Compound, Space group, Method, Enthalpy of formation [eV/atom]
molybdenum chromium nitride Mo₇CrN₈, "Cm, No. 8", PET-OMat-S (machine-learned potential), -0.49